Calculated properties

## third intermediate in the aqueous cleavage of the Si-N bond of Si(NH2)2F-NH2 (a cluster model of silicon nitride) by acid hydrolysis with H3O⁺, 3 further explicit waters, etchant at 1 mol/L, associative path; at this point: adduct
ωB97M-V/SMD//B3LYP-D4 results
Wiberg bond index of the Si–N bond to the leaving group: 0.41
intrinsic atomic orbital (IAO) charge on the Si center: 1.82 e
leaving N atom charge (IAO): -0.77 e
Wiberg index of the Si–O bond just formed: 0.62

## first transition state in the aqueous cleavage of the Si-N bond of Si(NHSiH3)3-NH2 (a cluster model of silicon nitride) by water (helped by NH4⁺), 3 further explicit waters, etchant at 1 mol/L, associative path; at this point: Si-O forms and H transfer
ωB97M-V/SMD//B3LYP-D4 results
remark: the vibrations don't confirm a saddle
Wiberg bond index of the Si–N bond to the leaving group: 0.54
intrinsic atomic orbital (IAO) charge on the Si center: 1.74 e
leaving N atom charge (IAO): -0.78 e
Wiberg bond index of the forming Si–O bond: 0.11

## the fourth intermediate in the aqueous cleavage of the Si-N bond of Si(NH2)2(OH)-N(SiH3)2 (a cluster model of silicon nitride) by water (helped by H3PO4), 3 further explicit waters, etchant at 1 mol/L, associative path; at this point: adduct
ωB97M-V/SMD//B3LYP-D4 results
Wiberg bond index of the Si–N bond to the leaving group: 0.61
intrinsic atomic orbital (IAO) charge on the Si center: 1.75 e
leaving N atom charge (IAO): -1.32 e

## second transition state in the aqueous cleavage of the Si-N bond of SiF3-NHSiH3 (a cluster model of silicon nitride) by F⁻ with NH4⁺, 3 further explicit waters, etchant at 1 mol/L, its parts already together, associative path; at this point: Si-O forms
ωB97M-V/SMD//B3LYP-D4 results
Wiberg bond index of the Si–N bond to the leaving group: 0.72
intrinsic atomic orbital (IAO) charge on the Si center: 1.97 e
leaving N atom charge (IAO): -1.20 e
Wiberg bond index of the forming Si–O bond: 0.14

## TS2 for Si–N bond cleavage in Si(NH$_{2}$)$_{2}$(OH)–N(SiH$_{3}$)$_{2}$ (silicon nitride cluster model) by OH⁻ in water, 3 further explicit waters, etchant at 1 mol/L, associative path; at this point: Si-N breaks
ωB97M-V/SMD//B3LYP-D4 results
Wiberg bond index of the Si–N bond to the leaving group: 0.23
intrinsic atomic orbital (IAO) charge on the Si center: 1.78 e
leaving N atom charge (IAO): -1.35 e

## the fifth transition state in the aqueous cleavage of the Si-N bond of Si(NH2)2F-NHSiH3 (a cluster model of silicon nitride) by F⁻, 4 further explicit waters, etchant at 1 mol/L, associative path; at this point: Si-N breaks
ωB97M-V/SMD//B3LYP-D4 results
Wiberg bond index of the Si–N bond to the leaving group: 0.13
intrinsic atomic orbital (IAO) charge on the Si center: 1.88 e
leaving N atom charge (IAO): -0.99 e

## the first transition state in the aqueous cleavage of the Si-N bond of Si(NH2)2F-NHSiH3 (a cluster model of silicon nitride) by NH2OH (by its O), 3 further explicit waters, etchant at 1 mol/L, associative path; at this point: Si-O forms
ωB97M-V/SMD//B3LYP-D4 results
Wiberg bond index of the Si–N bond to the leaving group: 0.79
intrinsic atomic orbital (IAO) charge on the Si center: 1.85 e
leaving N atom charge (IAO): -1.19 e
Wiberg bond index of the forming Si–O bond: 0.08

## the first intermediate in the aqueous cleavage of the Si-N bond of Si(CH3)(NH2)2-NHSiH3 (a cluster model of SiCN) by acid hydrolysis with H3O⁺, 3 further explicit waters, etchant at 1 mol/L, associative path; at this point: adduct
ωB97M-V/SMD//B3LYP-D4 results
Wiberg bond index of the Si–N bond to the leaving group: 0.78
intrinsic atomic orbital (IAO) charge on the Si center: 1.65 e
leaving N atom charge (IAO): -1.18 e
Wiberg index of the Si–O bond just formed: 0.38